Calculated properties

Crystal  Case  Functional  Remark  Breaking Mo-O bond distance at the TS [Å]  Rigid-slab imaginary frequency at the first-order saddle point, given as a positive number [cm^-1]  q_ads(TS), net Bader charge [e]  Zero-point energy contribution to the forward activation barrier [eV]
the reaction MoO2Br2* → MoOBr2* + O* on Mo(110) precovered with 10.7 NH per nm²  1.12 nm² cell  rev-vdW-DF2  the barrier may be far too high, as the path may not begin at the reactant's lowest pose; the layer rearranges into a higher form than its reference, and a lower one may exist  2.87  79  -2.09  -0.02